Sr4P2O(101)/SnSe(100) (Pnma) interface by r2SCAN+rVV10 -> work of separation per unit area 0.896 J/m², d_min (film–substrate) 2.61 Å, interfacial dipole -2.03 eV
Fm-3m Al(100) on I-42m Ag2ZnSnS4(001) by r2SCAN+rVV10 (remark: this method failed a lab check: work of separation) -> work of separation per unit area 1.05 J/m²
InN(0001)A/HfS2(0001) interface by r2SCAN+rVV10 -> work of separation per unit area 1.22 J/m², d_min (film–substrate) 1.72 Å
R-3m NaScO2(10-14) on Fm-3m Cs2PbCl6(100) by r2SCAN+rVV10 -> work of separation per unit area 0.177 J/m², d_min (film–substrate) 2.77 Å, interfacial dipole 0.148 eV
rhombohedral CuAlO2(01-12)/SrTiO3(110) interface by r2SCAN+rVV10 -> work of separation per unit area 0.823 J/m², d_min (film–substrate) 1.88 Å, interfacial dipole 0.861 eV
Mg(0001)/Ni3P(110) interface by r2SCAN+rVV10 -> work of separation per unit area 2.24 J/m², d_min (film–substrate) 2.42 Å, Φ(Mg) − Φ(Ni3P) -1.01 eV
TiW(100) [bcc (100)]/LaRh(010) interface by r2SCAN+rVV10 -> work of separation per unit area 2.33 J/m², d_min (film–substrate) 2.56 Å, Φ(TiW) − Φ(LaRh) 0.960 eV
SrMg(110)/FeNi3(110) interface by r2SCAN+rVV10 -> work of separation per unit area 2.80 J/m², d_min (film–substrate) 2.64 Å, Φ(SrMg) − Φ(FeNi3) -1.62 eV
Os(0001) on TiN(001) (rock salt structure) by r2SCAN+rVV10 -> interface separation energy 2.74 J/m², work of adhesion (limited to the metal's work of cohesion) 2.74 J/m², contact angle 104 °, film–substrate separation 2.28 Å
hexagonal MoS2(0001)/CaF2(111) interface by r2SCAN+rVV10 -> work of separation per unit area 0.243 J/m², d_min (film–substrate) 3.02 Å, interfacial dipole 0.143 eV
Pm-3m ScPt3(100) on I4/mmm Ca4P2O(110), fit 2 by r2SCAN+rVV10 (remark: this method failed a lab check: work of separation) -> work of separation per unit area 1.95 J/m²
I4/mmm MoSi2(101) on R-3m Bi2Se3(0001) by r2SCAN+rVV10 (remark: this method failed a lab check: work of separation) -> work of separation per unit area 0.732 J/m²
Ca3BiN(110)/Si(110) interface by r2SCAN+rVV10 -> work of separation per unit area 1.55 J/m², d_min (film–substrate) 1.75 Å, interfacial dipole -3.46 eV
SrNb4O6(001)/V(100) interface, coincidence cell 4 by r2SCAN+rVV10 -> work of separation per unit area 2.33 J/m², d_min (film–substrate) 1.95 Å, Φ(SrNb4O6) − Φ(V) -0.805 eV
MoB(001)/Cu(100) interface, coincidence cell 4 by r2SCAN+rVV10 -> work of separation per unit area 3.52 J/m², d_min (film–substrate) 1.99 Å, Φ(MoB) − Φ(Cu) 0.164 eV
Cu2ZnGeS4(001)/4H SiC(11-20) interface by r2SCAN+rVV10 -> work of separation per unit area 1.34 J/m², d_min (film–substrate) 1.98 Å, interfacial dipole -1.03 eV